We ran RPA@r2SCAN on TaNi2 (P6/mmm) and found that its formation energy is -0.1 eV/atom.

We ran LAK on KNaIn2Si2 (P4mm) (remark: doubtful: it includes the strain energy of another functional's geometry) and found that its formation energy is 0.0 eV/atom.